Simulation summary

(112)-oriented Cs2 Hf1 Mg1 O4 surface (space group I-4)
functional: r2SCAN meta-GGA
surface energy: 0.59 J/m²

(110)-oriented Fe2 Ru1 Se3 Te3 surface (space group P212121), no spin
functional: r2SCAN+rVV10
surface energy: 1.25 J/m²

(110)-oriented Hf2 N4 Sr1 Y1 surface (space group Imma)
functional: r2SCAN meta-GGA
surface energy: 1.03 J/m²

(211)-oriented Co4 Mn1 Y1 surface (space group F-43m)
functional: r2SCAN meta-GGA
surface energy: 2.01 J/m²

MgIn4ON4 (space group Cmc21), (100) surface
functional: r2SCAN+rVV10
surface energy: 1.39 J/m²

(11-20)-oriented NiAs-type beryllium selenide surface
functional: r2SCAN+rVV10
surface energy: 0.31 J/m²

(0001)-oriented Ge3 La5 N1 surface (space group P63/mcm)
functional: r2SCAN meta-GGA
surface energy: 0.92 J/m²

(010)-oriented Ge1 Si3 surface (space group Pna21)
functional: r2SCAN meta-GGA
surface energy: 1.34 J/m²

(010)-oriented Al3 Hf2 Ir1 surface (space group Ama2)
functional: r2SCAN meta-GGA
surface energy: 2.02 J/m²

NF3 (space group R3c), (01-18) surface
functional: r2SCAN+rVV10
surface energy: 0.07 J/m²

(011)-oriented K2 S4 Si1 Zn1 surface (space group Fddd)
functional: r2SCAN meta-GGA
surface energy: 0.14 J/m²

W3MoS8 (space group P-6m2), (0001) surface
functional: r2SCAN+rVV10
surface energy: 0.20 J/m²

(11-20)-oriented beta′-Mg9Si5 surface
functional: r2SCAN meta-GGA
surface energy: 0.95 J/m²

LaLu3Te6 (space group C2/m), (001) surface
functional: r2SCAN meta-GGA
surface energy: 0.49 J/m²

(01-13)-oriented Ca3 Hf1 N6 Sn2 surface (space group P-3m1)
functional: r2SCAN+rVV10
surface energy: 1.39 J/m²

Sr8MnGe (space group P4/nmm), (001) surface
functional: r2SCAN meta-GGA
surface energy: 0.29 J/m²